{"formula": "EuVO4", "sg": "I41/amd", "case": "on the r2SCAN structure", "xc": "HISS", "theoretical band gap E_g [eV]": 4.9}
{"formula": "garnet-type Co3Al2Si3O12", "xc": "vdW-DF2", "theoretical band gap E_g [eV]": 1.3}